Simulation summary

| Crystal | Case | Method | Remark | per-cell infrared absorption intensity for light polarized normal to the surface [km/mol] |
|---|---|---|---|---|
| β-Si3N4(0001) with 6.0 NH2 and 6.0 NH per nm² | band of the symmetric N-H stretch of hydrogen-bonded NH2 bonded to Si (one mode per cell) at the reacting site before the step N-MoCl4* + NH3 → N-MoCl3(NH2)* + HCl (earlier: MoCl5 binds at N-H and loses Cl as HCl; one surface proton had also moved), 1.5 nm² cell | rev-vdW-DF2 | not checked against measurements | 14 |